First-principles data

EV93 predicts that Au7LaZn5 (space group C2) has an electronic density of states near the Fermi level (within about 0.4 eV) of 0.355 states/eV per atom.

HSE06 predicts that the Al_Pt defect (site 3 of 3) in AuPt5 (space group P4/mmm) (1-in-20 replacement) has a substitution energy E_sub of -3.44 eV.